crystal  space group  system  functional  remark  result
hafnium oxide  Pca21, orthorhombic  lanthanum–hydrogen complex (La_Hf–H_i), charge -1, spin 1/2, about C1 symmetry, nucleus: O with 4 Hf at 2.13 to 2.23 Å and 1 H at 2.30 Å, 2.3 Å from the atom with the most spin  HSE06 hybrid DFT  this charge is never the stable one; the electron may be partly the host's own  isotropic part of the ¹⁷O hyperfine tensor -14.9 MHz; A_dip(¹⁷O) (A∥ = A_iso + 2A_dip) -6.11 MHz; ¹⁷O NQCC -1.36 MHz; EFG asymmetry parameter η 0.60; Voronoi spin population of the atom 0.035 electrons; atomic s spin population ρs (PAW sphere) 0.002 electrons
α-alumina  R-3c, rhombohedral  silicon–zinc complex (Si_Al–Zn_Al), charge +1, spin 1/2, about C1 symmetry, nucleus: O with 3 Al at 1.86 to 1.95 Å and 1 Zn at 2.07 Å, with the most spin  r2SCAN on HSE06 geometries  in a test radical the isotropic part was over 25% off the all-electron value  isotropic part of the ¹⁷O hyperfine tensor -31.1 MHz; A_dip(¹⁷O) (A∥ = A_iso + 2A_dip) -29.3 MHz
monoclinic zirconia  P21/c, monoclinic  fluorine–magnesium complex (F_O–Mg_Zr), charge 0, spin 1/2, on the O site with 3 Zr at a mean 2.09 Å, about C1 symmetry, nucleus: O with 1 Mg at 2.18 Å and 2 Zr at 2.20 to 2.25 Å, with the most spin  r2SCAN on HSE06 geometries  this charge is never the stable one; in a test radical the isotropic part was over 25% off the all-electron value  isotropic part of the ¹⁷O hyperfine tensor -90.5 MHz; A_dip(¹⁷O) (A∥ = A_iso + 2A_dip) -118 MHz